Calculations on an O atom (in CH3O3S; bonded to S, and to Al of the surface; accepting an H bond from O) of the adsorbed product of the step OH* + MeSO3H → O3SMe* + H2O on hydroxylated α-Al<sub>2</sub>O<sub>3</sub>(0001) termination with 15.3 μ-OH/nm² (adsorbed at an areal density of 0.73/nm²) with PBEsol ΔSCF on r2SCAN+rVV10 geometries (remark: not checked against measurements; the product may have lower forms) yield an O 1s binding energy shift relative to O bonded to S in gas-phase methanesulfonic acid of -1.90 eV.
With DFT-r2SCAN, we obtain for the N primary knock-on atom (PKA) in Si<sub>3</sub>N<sub>4</sub> (β-Si<sub>3</sub>N<sub>4</sub>, site on a C<sub>3</sub> axis, CN = 3 (Si), 182-atom cell, T = 0 K, E<sub>PKA</sub> = 17.2 eV, initial velocity ≈3° from antiparallel to one PKA→neighbor bond, 58° from parallel to a PKA→neighbor bond, 92° from c, impact parameter b = 1.2 Å to N at 2.5 Å along the path, one MD run) (remark: not checked against measurements) an excess energy of the relaxed damaged cell over the undamaged cell of 8.47 eV.
With r2SCAN + Boltzmann transport with a constant mean free path, we obtain for Zr<sub>2</sub>Ni<sub>2</sub>Sn [P4<sub>2</sub>/mnm] (relaxed using the r2SCAN functional) (remark: not checked against measurements) a three-axis-averaged transverse orbital Δρ/ρ(0) at Bℓ = 100 T nm (ℓ the mean free path) of 3.0 %, a three-axis-averaged transverse orbital Δρ/ρ(0) at Bℓ = 1000 T nm (ℓ the mean free path) of 84 %, an orbital Δρ<sub>∥</sub>/ρ<sub>0</sub> averaged over three axes at Bℓ = 100 T·nm of 1.1 % and an orbital Δρ<sub>∥</sub>/ρ<sub>0</sub> averaged over three axes at Bℓ = 1000 T·nm of 19 %.
With LAK on r2SCAN+rVV10 geometries, we obtain for 2H-WSe<sub>2</sub> (space group P63/mmc) doped with 2.0×10²¹ cm⁻³ nitrogen occupying 6.25% of the selenium sites (bulk layered material, ordered neutral dopants, lattice constants fixed at pristine r2SCAN+rVV10 values, SOC neglected) (remark: not checked against measurements; its carriers are neither clearly free nor bound) a shift of the conduction band minimum on doping, referenced to the host atomic cores of 0.157 eV, a CBM spectral weight of 84 % and a nitrogen character of the conduction band edge of 0.6 %.
Calculations on the gas-phase dissociative ionization e⁻ + Rh(C5Me5)(CO)2 → Rh(C5Me5)(CO)⁺ + CO + 2 e⁻ with r2SCAN-D4//ωB97X-D3(BJ) (remark: not checked against measurements) yield a 0 K thermochemical threshold energy of 8.47 eV.
Calculations on the gas-phase dissociative electron attachment e⁻ + LaCl2(NHMe) → LaCl(NHMe)⁻ + Cl with r2SCAN-D4//ωB97X-D3(BJ) (remark: not checked against measurements) yield a 0 K thermochemical threshold energy of 4.69 eV.
With r2SCAN-D4//ωB97X-D3(BJ), we obtain for the gas-phase dissociative electron attachment e⁻ + YOBr → YO + Br⁻ (remark: not checked against measurements) a 0 K thermochemical threshold energy of 0.85 eV.
Calculations on S substituting for Si at the coincidence interface of tetragonal WSi2(110) with N-terminated TiN(111) (one solute atom per 0.71 nm², matched at 4:9 surface cells, rotated by 0.2°, TiN strained by 1.2% and 0.4%) with DFT-r2SCAN (remark: not checked against measurements; an idealized interface, with no sites tried inside the TiN; the fracture surfaces are metastable) yield a substitutional-solute segregation energy to the WSi<sub>2</sub> fracture surface from bulk WSi<sub>2</sub> (negative for favorable segregation) of -4.44 eV.
With DFT-r2SCAN, we obtain for F<sub>O</sub>–N<sub>O</sub> in polar orthorhombic HfO<sub>2</sub> [Pca2<sub>1</sub>] (charge +2, at a 3-fold site of O, C1 symmetry, atom: the defect's F, with 3 Hf and 2 O as neighbours) a maximum eigenvalue of the atom's 3×3 on-site Hessian block (all other atoms frozen) of 13.1 eV/Å², a middle eigenvalue of the on-site force-constant matrix with all other atoms held fixed of 6.89 eV/Å² and a smallest eigenvalue of the on-site force-constant matrix with all other atoms held fixed of 4.17 eV/Å².
With LAK + a wind-force scattering model, we obtain for the jump of one solute Al atom into a neighboring Rh vacancy in Rh [Fm-3m] (2.69 Å jump with fractional vector 0, 0.5, 0.5) (remark: the same calculation in r2SCAN missed its lab check; its sign is often wrong in transition metals) a wind effective charge–resistivity product K for current along the hop direction (negative if the atom is pushed with the electrons) of 47 μΩ-cm.
With r2SCAN-D4//ωB97X-D3(BJ), we obtain for the gas-phase DEA reaction RhFCl<sub>2</sub> + e⁻ → RhFCl⁻ + Cl (remark: not checked against measurements) a 0 K thermochemical threshold energy of -0.31 eV.
With r2SCAN+rVV10 on rev-vdW-DF2 geometries, we obtain for an ordered monolayer of the phosphonic acid C2H7O3P (R-PO(OH)2 → RPO3H* + ½ H2, R = ethyl) on bare W(110) surface (remark: this kind of calculation missed its lab check) a packing density with the lowest energy per molecule among 3.54, 4.04 and 4.72 of 4.72 molecules/nm².
Calculations on an In atom (bonded to 6 O; 3.62 Å from the defect) at interstitial H (charge -1; as H on metal; nearest metals In at 1.9 Å, Ga at 2.4 Å, In at 2.6 Å, Ga at 2.9 Å and In at 3.0 Å) in amorphous InGaO_x (In/Ga = 2/1) with DFT-r2SCAN (remark: such values missed their lab check, which had only other elements; a learned potential made the glass; usually not the lowest form at this charge) yield a C_Q(¹¹⁵In) of 229 MHz and a quadrupolar asymmetry parameter η<sub>Q</sub> of 0.69.
With r2SCAN+rVV10, we obtain for the reaction [C4H7O]* + HfCl4 → Cl* + [C4H7O]HfCl3* at a full inhibitor layer of butanal (bound by butanal → C4H7O* + ½ H2; 5.9 per nm²), less one molecule per cell, on bare Mo(110) (1.54 nm² cell) (remark: not checked against measurements; an inhibitor lifts off the surface, over an unknown barrier; an unconfirmed saddle; includes a rearrangement of the surface; the top may be a constrained point on the way into the layer) an E<sub>TS</sub> − E(separated reactants) of 0.16 eV and an activation barrier relative to the adsorbed state of 0.60 eV.
With scalar-relativistic r2SCAN, we obtain for an isolated neutral I–Bi atom pair (most stable electronic state found) a highest occupied molecular orbital (HOMO) energy at r = 1.5 Å of -3.80 eV, a highest occupied molecular orbital (HOMO) energy at r = 1.6 Å of -3.91 eV, a highest occupied molecular orbital (HOMO) energy at r = 1.8 Å of -4.12 eV, a highest occupied molecular orbital (HOMO) energy at r = 2 Å of -4.35 eV, a highest occupied molecular orbital (HOMO) energy at r = 2.2 Å of -4.62 eV and a highest occupied molecular orbital (HOMO) energy at r = 2.4 Å of -4.90 eV.
With r2SCAN+rVV10, we obtain for ZrO<sub>2</sub> in the antipolar Pbca structure, dual-substituted on the cation sublattice with 6.25% Y and 6.25% Ta (stress-free, Zr<sub>28</sub>Y<sub>2</sub>Ta<sub>2</sub>O<sub>64</sub> SQS supercell, one configuration) (remark: not checked against measurements) a pseudocubic short-axis length of 5.040 angstrom, an intermediate pseudocubic lattice parameter of 5.091 angstrom and a largest pseudocubic lattice parameter of 5.261 angstrom.
Calculations on the gas-phase silylation BBr3 + SiH4 → BBr2SiH3 + HBr with PBE0-D3(BJ)//ωB97X-D3(BJ) (remark: not checked against measurements) yield an enthalpy of activation at 298 K (singlet pathway, from separated reactants) of 125.7 kJ mol⁻¹.
Calculations on the gas-phase reaction Hf(CH3)2Cp2 + Si(OH)(CH3)(OSiH3)2 → Hf(OSi(CH3)(OSiH3)2)(CH3)2Cp + CpH (second reactant: a molecular model of a silanol beside a methyl; surface modeled: a low-k organosilicate) with PBE0-D3(BJ)//ωB97X-D3(BJ) (remark: not checked against measurements) yield an enthalpy change of the reaction at 298 K of -15.5 kJ mol⁻¹.
With ωB97M-V/SMD//B3LYP-D4 with no outer waters, we obtain for the aqueous [Hf(C<sub>2</sub>O<sub>4</sub>)(OH)<sub>3</sub>(H<sub>2</sub>O)]⁻ ion (distorted octahedral, singlet, ligand bound by 2 carboxyl O; ligand, in any protonation state: oxalate) a partial charge on Hf from IAO population analysis of 1.72 e, an intrinsic atomic orbital charge on the oxalate ligand of -1.44 e, an average IAO charge per hydroxide ligand of -0.48 e, a net IAO charge on the coordinated water molecule of 0.17 e and an IAO partial charge of the most positively charged hydrogen atom of 0.437 e.
Calculations on interstitial H in 2H-WS2 [P63/mmc] (2H polytype, at the measured lattice, charge 0, Cs symmetry, local vibrational mode: the 2nd highest of 4, a bend or wag of H across its bond to S) with DFT-PBEsol yield a ν<sub>harm</sub> of 562 cm-1.
With DFT-HSE06, we obtain for wurtzite-type ZnO with cadmium substituted on 25% of the cation sites (stress-free, Zn<sub>36</sub>Cd<sub>12</sub>O<sub>48</sub> SQS supercell, one configuration) (remark: not checked against measurements) a kt2 (electromechanical coupling) of 8.9 %.
With PBE0-D3(BJ)//ωB97X-D3(BJ), we obtain for the gas-phase dissociation Ti(MeCp)Br3 → Ti(MeCp)Br2 + Br (remark: not checked against measurements) a bond strength (BDE, 0 K) of 2.96 eV.
With HSE06 ΔSCF on r2SCAN+rVV10 geometries, we obtain for a C atom (in C2H6Ga; bonded to 3 H and Ga; one of 2 alike) of reacted GaMe3 (split into C2H6Ga (on Si) and CH3 (on Si)) on Si(100)-(2×1), with one F on each dimer atom (coverage 0.85 per nm²) (remark: not checked against measurements; other products may be lower) a C 1s core-level shift (CLS) referenced to C with 3 H and one Ga as bonded neighbors in the free TMGa molecule of -0.25 eV.
With r2SCAN ΔSCF on HSE06 geometries, we obtain for a Hf atom (bonded to 8 O at 2.00 to 2.73 Å; 2.8 Å from the defect's centre; 2.9 Å into the amorphous HfO2 from the interface) at interstitial H (charge +1; 2.2 Å into the amorphous HfO2 from the interface) in a stack of HfO2 on Si(001) (remark: atoms' shifts narrowly missed their lab check; one small model of the interface; a final state kept from drawing electrons into an empty level; the frozen core made Hf's shifts 21% too large in test molecules) a Hf 4f CLS vs. the same atom with the defect absent of 0.56 eV.